Crystal & Symmetry & Case & Theory & Remark & Result \\
\hline
Sn$_{2}$Pd$_{4}$Mg & R$\bar{3}$m, No. 166 & - & HSE06 & - & calculated bandgap energy 0.00 eV \\
MoTiHf$_{2}$C$_{2}$N$_{2}$ & C2, No. 5 & - & PET-OMAD-S (machine-learned potential) & - & atomic volume 10.8 Å^3/atom \\
TaZr$_{2}$Se$_{4}$STe & Cm, No. 8 & - & rVV10 & - & heat of formation -1.07 eV per atom \\
Hf$_{2}$S$_{2}$SeTe & Pm, No. 6 & two-dimensional crystal, 1L nanosheet & r²SCAN & - & calculated minimum direct band gap 0.335 eV \\
(11$\bar{2}$0) Ga$_{3}$BN$_{3}$P surface & P3m1, No. 156 & 6.4-Å-thick slab & HISS & - & VBM depth below vacuum 5.92 eV \\
(10$\bar{1}$1) Pb$_{2}$HgSr$_{4}$ surface & R$\bar{3}$m, No. 166 & 9.6-Å-thick slab & PBEsol & - & WF 2.90 eV \\
rhombohedral BiAlO3 & R3c & Ca substituting for Bi, 1 in 8 & r²SCAN & - & energy of substitution -3.07 eV \\
K$_{2}$IrBr$_{6}$ (potassium hexabromoiridate(IV)) & C2/m, No. 12 & (001)-oriented surface, 17.8-Å-thick slab & HSE06 & doubtful & electron affinity (EA) 5.69 eV \\
AlRu$_{2}$Nb & Fm$\bar{3}$m, No. 225 & Ag on the Nb site, 1-in-8 replacement & PBEsol & - & density of states N(E) averaged over approximately E$_{F}$ ± 0.4 eV 0.333 states/eV per atom \\
(110) GaPtV surface & I4mm, No. 107 & 3.9-Å-thick slab & r²SCAN & - & mean nearest-neighbour (NN) spacing 2.516 angstrom; film thickness (nucleus to nucleus) 2.313 angstrom; shortest interatomic contact 2.442 angstrom \\
(11$\bar{2}$0) MoZnF$_{6}$ surface & R$\bar{3}$, No. 148 & 5.2-Å-thick slab & r2SCAN+rVV10 & - & electron affinity (EA) 4.42 eV \\
Sn$_{5}$Ag$_{3}$Ba$_{2}$ & C222, No. 21 & La on the Ba site, 1-in-6 replacement & MACE-MPA-0 (machine-learned potential) & doubtful & energy of substitution 0.45 eV \\
TiGeN2O & Cc & Al substituting for Ge, 1 in 6 & r²SCAN & - & energy of substitution -1.03 eV \\
Mn$_{5}$Ge & - & (100)-oriented film, thickness ~7 Å, Cu replacing the outermost Mn atoms & PBEsol & doubtful: the cells may be in different spin or electronic states, so their differences needn't come from the stated change & WF 4.77 eV \\
ScRu2P2 & I4/mmm & - & rev-vdW-DF2 & - & density of states N(E) averaged over approximately E$_{F}$ ± 0.4 eV 0.390 states/eV per atom \\
ZrS (zirconium monosulfide) & P4/nmm, No. 129 & (100)-oriented surface, 5.4-Å-thick slab & PBEsol & doubtful: the cell's symmetry or starting geometry may have kept it from a lower structure & E$_{surf}$ 1.37 J m-2 \\
(001) AgCsTeS$_{3}$ surface & P2$_{1}$/c, No. 14 & 4.1-Å-thick slab & HISS+SOC & - & calculated minimum direct band gap 1.551 eV \\
Nb2W3MoC6 & Pmm2 & - & PET-OMat-S (machine-learned potential) & - & Voigt–Reuss–Hill shear modulus 211.3 GPa; VRH Young's modulus 523.6 GPa; Hill-averaged Poisson ratio 0.239 \\
IrNbMg$_{2}$ & F$\bar{4}$3m, No. 216 & - & PBEsol+DMFT & - & maximum PM-phase persistent d-shell moment 0.000 Bohr magnetons; max. instantaneous d moment 1.787 Bohr magnetons \\
Ni$_{2}$Pd$_{5}$Co$_{3}$ & P3m1, No. 156 & - & SOGGA & - & density of states N(E) averaged over approximately E$_{F}$ ± 0.4 eV 1.252 states/eV per atom; spin polarization near the Fermi level -58.37 %; largest single-site spin moment (m$_{max}$) 1.988 Bohr magnetons \\
BiPt$_{2}$Sb & P$\bar{6}$m2, No. 187 & neutral missing Bi atom, 32 atoms per supercell, pure elements as reference & PET-MAD-S 1.6 (machine-learned potential) & - & defect formation enthalpy ΔH$_{f}$ 1.91 eV \\
AgSe2TaO7 & Cmcm & - & r2SCAN+D3(BJ) & - & heat of formation -1.50 eV per atom \\
Ga$_{6}$PAs$_{4}$Sb & Pmm2, No. 25 & Si on the As site (site 3 of 4), 1-in-8 replacement & MS0 & - & calculated maximum gap around the Fermi energy 0.617 eV; calculated energy of the lowest unoccupied state relative to the highest occupied state 0.000 eV \\
YTaO$_{4}$ (yttrium tantalate) & Pmn2$_{1}$, No. 31 & neutral Y-on-Ta antisite, 24 atoms per supercell, pure elements as reference & HSE06 & doubtful & defect formation enthalpy ΔH$_{f}$ 2.39 eV \\